When MgCd₃Hg₂Te₆ (magnesium cadmium mercury telluride) [P3m1] (+2.4% uniaxial strain along [1-100]) is calculated with TPSSh, the computed bandgap energy is 0.7 eV.

When Co₂TaSi₃ (cobalt tantalum silicide) [P4̄m2] is calculated with PET-OMat-S (machine-learned potential) (remark: without LO-TO splitting), the highest Γ-point phonon frequency is 352 cm-1.

We ran DFT-PBEsol on Ba2OTe [P4/nmm] (+3% shear strain between [001] and [100]) and found that its lowest zone-center optical phonon frequency (negative if imaginary) is 34.63 cm-1, its ε_∞ (isotropic average) is 5.534 and its static refractive index n(0) averaged over directions is 2.353.

We ran DD-r2SCANH on LuH₂Cl [R3̄m] and found that its computed bandgap energy is 3.1 eV.

We ran DFT-PBEsol on Fe₆ZnSi (iron zinc silicide) [P4/mmm] and found that its density ρ is 8.097 g cm⁻³, its mean nearest-neighbor separation is 2.410 Å, its lattice parameter a is 3.977 Å, its c-axis length is 5.557 Å and its Zn-site bond length averaged over the 14 nearest neighbours is 2.605 Å.

We ran MACE-MPA-0 (machine-learned potential) on intermetallic CaCu₄Cd [F4̄3m] and found that its bulk elastic modulus is 77 GPa.

We ran WC on MoB3 [R-3m] and found that its near-Fermi-level density of states (DOS, window half-width ≈ 0.2 eV) is 0.118 states/eV per atom.

We ran PET-OMat-S (machine-learned potential) on VCoAs (vanadium cobalt arsenide) [P4/nmm] and found that its cell volume per atom is 13 Å3/atom.

We ran PET-MAD-S 1.6 (machine-learned potential) on Ti₂Sn₃C₅ (titanium tin carbide) [P3m1] and found that its E_f is 0.3 eV/atom.

We ran DFT-HSE06 on TiRh2Al3 [P4/mmm] (-0.75% biaxial strain in the (001) plane) and found that its cell volume per atom is 14 Å3/atom.

We ran PET-OMat-S (machine-learned potential) on intermetallic Cd₂Ag₃ [Immm] (-4.5% uniaxial strain along [001]) and found that its energy difference ΔE with respect to the unstrained lattice is 7.674 meV atom⁻¹ and its σ_uniaxial (tensile > 0) is -3.234 GPa.

When CoNi3 [R-3m] is calculated with EAM (force field), the lowest zone-center optical phonon frequency (negative if imaginary) is 46.69 cm-1.

We ran DFT-PBEsol on AgGeP [R3m] (on the lattice of AuGeP) and found that its lowest zone-center optical phonon frequency (negative if imaginary) is 59.23 cm-1.

We ran DFT-PBEsol on vanadium(II) oxide (VO) [P4/nmm] (+2.25% shear strain between [100] and [001]) and found that its lowest zone-center optical phonon frequency (negative if imaginary) is 176.8 cm-1.

When NaLiZnSnSe₄ [Pc] (on the lattice of NaLiZnGeSe4) is calculated with DFT-HSE06, the computed smallest direct gap is 2.575 eV.

When Ca₂Pb₃O₈ (calcium lead oxide) [C2/m] is calculated with DFT-PBEsol, the CBM effective mass is 0.34 m0.

We ran MACE-MPA-0 (machine-learned potential) on HfSnO₄ (hafnium tin oxide) [C2/c] (+1.5% biaxial strain in the (100) plane) and found that its cell volume per atom is 12 Å3/atom.

We ran PET-OMat-S (machine-learned potential) on Pt3PdSi2 [Cm] (remark: doubtful) and found that its lowest zone-center optical phonon frequency (negative if imaginary) is 93.53 cm-1.

When intermetallic Sr₂ZnGa₃ [Cm] is calculated with DFT (LDA) (remark: doubtful: it includes the strain energy of another functional's geometry), the E_f is -0.5 eV/atom.

We ran r2SCAN+D3(BJ)-ATM on rhombohedral LaAlO3 [R-3c] (-4.5% biaxial strain in the (0001) plane, other dimensions held) and found that its energy difference ΔE with respect to the unstrained lattice is 78.75 meV atom⁻¹ and its avg. in-plane stress (+ = tension) is -29.30 GPa.

We ran DFT-r2SCAN on PdNi2Al [P4/mmm] (at 7.5 GPa) and found that its near-Fermi-level density of states (DOS, window half-width ≈ 0.2 eV) is 0.587 states/eV per atom, its mean carrier speed at the Fermi energy is 3.350 10⁵ m/s, its spin polarisation near the Fermi level is -64.58 % and its max. atomic spin moment m_s is 0.431 Bohr magnetons.

We ran DFT-r2SCAN on KNa₂TlBrCl₃ [Pm] (+1.5% biaxial strain in the (001) plane) and found that its cell volume per atom is 28 Å3/atom.

When strontium metatantalate (SrTa₂O₆) [C2/m] is calculated with DFT-r2SCAN, the ε_∞ (isotropic average) is 3.613 and the static refractive index n(0) averaged over directions is 1.901.

When barium zinc oxide (BaZnO₂) [Cmcm] (at 8 GPa) is calculated with DFT-HSE06 (remark: doubtful: differences from other cells or methods may come from unequal k-meshes, smearings or other settings; without LO-TO splitting), the highest Γ-point phonon frequency is 699 cm-1.